Calculated properties

orthorhombic Ta6BaO16 (space group #38) | hybrid DFT (HSE06) | computed electronic band gap 3.73 eV
Sr5Ge2N6 (space group C2/c) | r2SCAN+rVV10 | effective hole mass mh* along the direction of smallest mass 0.88 m0 | hole effective mass in the heaviest direction 6.70 m0 | absolute VBM offset between spin channels 0.00 eV | separation ΔE between the top valence band and the next lower band at the hole band edge 0.27 eV